Computed values

ScMgCuAu in F-43m
functional: PBEsol
energy of formation: -0.5 eV/atom

SrWO4 (strontium tungstate) in Ia-3d
functional: r²SCAN+U
net moment: 0.0 μB/atom

NaSbSe2 in R-3m
functional: HSE06 with spin-orbit coupling where it matters
mean electron mass: 0.20 m_e

V2O5 in P4/n
functional: DD-r²SCANH
calculated band gap: 3.0 eV
observed: V2O5 (Pmmn): band gap 2.24 eV (single crystal)

LaBiMgSiO6 in P21, wavelength: 589
functional: HSE06 with independent particles, at 589 nm
refractive index at 589 nm, if that lies below the direct gap, on HSE06's bands: 2.14
birefringence at 589 nm, if that lies below the direct gap, on HSE06's bands: 0.033

Pd2AgZn in I4/mmm, (110) surface
functional: r²SCAN
work function: 4.5 eV

MoTc2C2 in P63/mmc
functional: time-dependent r²SCAN
main peak of electron energy loss by TDDFT: 28.4 eV

YTiRuO6 in Pmn21
functional: r²SCAN
shear modulus: 96 GPa
Young's modulus: 247 GPa

AcBiO4 in I41/amd
functional: r²SCAN
density: 9.31 g/cm³
cohesive energy: 4.74 eV/atom
states at Fermi level: 0.34 per eV per atom

Fe5Co5Al6Si4 in P4/m
functional: r²SCAN
shear modulus: 152 GPa
Young's modulus: 369 GPa

La3BiO3 in C2/c
functional: r²SCAN
volume: 25 Å³/atom

FeAlGe in I4mm
functional: r²SCAN
bulk modulus: 134 GPa

Se2S in P2/c
functional: r²SCAN
hole mass in the heaviest direction: 2.27 mₑ
holes' distance to the next band at their edge: 0.60 eV
holes' least distance to the next band, among the states near their edge: 0.19 eV
distance from the holes' edge to the other spin's: 0.00 eV

La2NiRuO6 in P21/c
functional: HSE06
calculated least direct gap: 1.82 eV

LiGeS2 in R-3m
functional: r²SCAN+rVV10
net moment: 0.0 μB/atom

MnFeCo2 in Fm-3m, (210)-oriented surface
functional: r²SCAN
work function: 4.1 eV